Compound, Space group, Case, Theory, Formation energy [eV per atom]
tetragonal Al6MnLa, "P4/mmm, No. 123", ferromagnetic, DFT (r2SCAN), -0.27
tetragonal MgCa2GeN, "P4/mmm, No. 123", -, DFT (r2SCAN), -0.78